DFT results

Within r2SCAN shifted to the HSE06 gap + spin-orbit coupling, BaSr3Pb2 (space group Pmc21) is found to have a refractive index at 589 nm (along a) of 3.10, a refractive index at 589 nm (along b) of 3.20 and a refractive index at 589 nm (along c) of 3.04. Within r2SCAN+rVV10, orthorhombic RbAuNpTe3 (space group #63) is found to have a distance to the next valence band of its spin of 0.00 eV. rhombohedral La6CoRh2Pt (space group #146) was studied in DFT (r2SCAN), where its absorption of a small sphere in water (400 to 700 nm) equals 16 μm²/μm³ and its absorption of a small sphere in water (700 to 1350 nm) equals 5.3 μm²/μm³. Within DFT (r2SCAN), NaTl2IrO6 (space group R3) is found to have a states at Fermi level with spin-orbit coupling of 0.13 per eV per atom. monoclinic Ca2LaTaO6 (space group #12) was studied in DFT (r2SCAN), where its electron mass (along b) equals 0.62 m_e, its electron mass (at 5° from c) equals 0.78 m_e and its electron mass (at 5° from the normal to the bc plane) equals 2.1 m_e. Within DFT (r2SCAN), rhombohedral RbTmO2 (space group #166) (remark: 4f levels left out) is found to have a gap slope with pressure of 10.9 meV/GPa, a computed gap slope with log volume of -1.03 eV and a hydrostatic bulk modulus of 94.0 GPa. Within DFT (r2SCAN), cubic Ta4Pt2C (space group #227) is found to have a mean Bader charge (Ta) of 1.34 e, a mean Bader charge (Pt) of -1.65 e and a mean Bader charge (C) of -2.08 e. tetragonal Cu4GeP8 (space group #88) was studied in DFT (r2SCAN), where its electrons per atom (filled shells, Cu 3d) equals 9.7, its band centre from the valence band top (filled shells, Cu 3d) equals -2.65 eV, its electrons per atom (filled shells, Ge 4s) equals 1.3, its band centre from the valence band top (filled shells, Ge 4s) equals -9.67 eV, its electrons per atom (filled shells, Ge 4p) equals 2.5 and its band centre from the valence band top (filled shells, Ge 4p) equals -5.23 eV. monoclinic Ni2B (space group #12) was studied in DFT (r2SCAN), where its states at the Fermi level per eV per atom of its element (Ni 3d) equals 0.50 and its states at the Fermi level per eV per atom of its element (B 2p) equals 0.18. Within DFT (r2SCAN), monoclinic La12Ru2Pt5 (space group #12) is found to have a states at the Fermi level of 0.86 per eV per atom. Within DFT (r2SCAN), orthorhombic MnP3 (space group #62) is found to have a log moment slope with log volume of 2.45 and a hydrostatic bulk modulus of 99.3 GPa. monoclinic Rb2Li2RhO4 (space group #12) was studied in r2SCAN shifted to the HSE06 gap, where its computed onset above band gap equals 0.06 eV, its onset of direct absorption at 10 per μm equals 1.68 eV, its direct absorption at 589 nm equals 26 per μm and its efficiency of an ideal solar cell 0.5 μm thick by direct absorption equals 25.4 %.